* O* adlayer on Al/Cu-terminated θ-CuAl$_{2}$(101), 1.41 nm² surface supercell: optB88-vdW//rev-vdW-DF2 (remark: not checked against measurements; the surface itself rearranges; may be far too high, as forms that rebuild the surface were set aside; the thin slab's top layer has slid) integral formation energy per adsorbate at 13.5 nm⁻², referred to gaseous O$_{2}$ -4.48 eV